Simulation summary

strained cells' stresses (r2SCAN+rVV10) run on CsLaTe2 [R-3m] finished: P-wave modulus (AMSET input) = 48 GPa
DFT (r2SCAN) run on rhombohedral Pd4ZnAl3 [R3] finished: ρ_calc = 8.25 g/cm3, energy above the convex hull of competing phases = 33 meV per atom, atomization energy per atom = 4.39 eV atom⁻¹, density of states at the Fermi level = 0.40 per eV per atom
anisotropic Eliashberg theory in r2SCAN run on orthorhombic Sc2ZrN2 [Immm] finished: anisotropic Eliashberg Tc with the r2SCAN functional (incl. SOC correction, if any) = 0.9 K
r2SCAN+rVV10 run on tetragonal Mg4ZnO5 [I4/m] finished: computed minimum direct band gap = 4.81 eV
BSE on r2SCAN run on rhombohedral MgCN2 [R-3m], element: N finished: E_CBM − E_peak for the first N K-edge XANES peak (BSE) = 2.9 eV, X-ray linear dichroism (XLD) at the nitrogen K edge = 6.68 Mb
the Bethe-Salpeter equation for an X-ray absorption spectrum (on r2SCAN's bands) run on hexagonal ScAlCO [P63mc] finished: C K-edge XANES first-peak cross section (BSE) = 1.50 Mb
phonons at Γ and the response to a field (r2SCAN+rVV10) run on rhombohedral Ca2PbSnTe4 [R-3m], temperature: 900, bands: hse06, carriers: holes, doping: 19 finished: zero-frequency dielectric constant ε(0) given to AMSET = 32.8, effective POP energy = 18 meV
a calculation of effective masses (r2SCAN on HSE06's structure, without spin-orbit coupling) run on cubic Zn4Te3Se [P-43m] finished: separation ΔE between the top valence band and the next lower band at the hole band edge = 0.00 eV
DFT (r2SCAN) run on Ti3Ta2C4 [C2/m] finished: ΔHf = -0.91 eV atom⁻¹
DFT (r2SCAN) run on tetragonal AgCd2AlTe4(103) slab [I-4] finished: E_surf = 0.36 J/m2
DFT (PBEsol) run on tetragonal ThScSn [I4/mmm] finished: computed energy band gap = 0.00 eV
DFT (r2SCAN) run on Cu3AsS4 [P-43m] finished: K0 = 81 GPa
r2SCAN+rVV10 run on orthorhombic Al4CO4 [Cmc21] finished: ω_max(Γ) without LO-TO splitting = 923 cm⁻¹, scattering efficiency S of the strongest band at Raman shifts from 700 to 1400 cm⁻¹ = 2.83 10⁻⁹ per cm and steradian, area of the most intense Raman band in the 700–1400 cm⁻¹ range as a percentage of the full-spectrum area = 4 %, total Raman efficiency S_tot in the 700–1400 cm⁻¹ window without LO lines = 14.8 10⁻⁹ per cm and steradian
PBEsol, with HSE06's band energies run on hexagonal AlSe [P63/mmc] finished: acoustic-phonon contribution to the hole resistivity, to the nearest 5% = 5 %, momentum relaxation time τm for holes = 18 fs, mobility of holes in the c direction for tetragonal, trigonal or hexagonal symmetry = 140 cm²/(V s), full-matrix-element hole mobility along the axis where it is largest = 140 cm²/(V s), magnitude of the thermoelectric power α for hole doping of 10¹⁸ cm⁻³ within that model = 470 μV/K, valence-band DOS mass m*_DOS based on HSE06 band energies = 1.37 m0
r2SCAN+U run on Cu6CrO8 [Fm-3m] finished: K0 = 155 GPa
DFT (r2SCAN) run on cubic Y4PtCd [F-43m] finished: volume per atom = 26.9 Å3/atom
r2SCAN+rVV10 run on triclinic Hg3MoO6 [P-1] finished: K0 = 53 GPa
AMSET without the carriers' screening of phonons (r2SCAN's bands fitted to HSE06's, with spin-orbit coupling) run on Zn3Te2Se [Cc] finished: relative contribution of polar optical phonons to hole scattering in the pure crystal at 600 K = 96 %, AMSET p-type PF_best/PF_worst at 600 K and the optimal doping for the best axis = 1.3, doping-optimised p-type AMSET power factor along the most favourable axis at 600 K = 14.9 μW/(cm K²), p-type conductivity at p = 10¹⁹ cm⁻³ and 600 K (AMSET) = 36 S/cm, μh (p = 10¹⁹ cm⁻³, 600 K, AMSET) = 23 cm²/(V s)
DFT (r2SCAN) run on tetragonal Pt4BeZn3 [P4/mmm] finished: ΔHf = -0.67 eV atom⁻¹
hybrid DFT (HSE06) run on orthorhombic NaAlF4 [Cmcm] finished: computed minimum direct band gap = 9.27 eV
r2SCAN+DMFT at 600 K with a fixed double counting run on D03 Fe3Al finished: relative change in ρ at one-tenth of the assumed scattering rate = 8 %, thermoelectric power factor S²σ of the paramagnetic phase at 600 K from DMFT = 3.8 μW/(cm K²), electronic thermal conductivity κe in the paramagnetic state at 600 K from DMFT = 6.9 W/m-K
isotropic Eliashberg theory in r2SCAN run on monoclinic Cs6KPt [C2/c] finished: isotropic Migdal–Eliashberg critical temperature = 0.0 K
DFT (r2SCAN) run on antiperovskite Co3ZnN(310) slab finished: workfunction = 4.48 eV
DFT (r2SCAN) run on monoclinic Sc6O5(10-1) slab [C2/m] finished: workfunction = 2.46 eV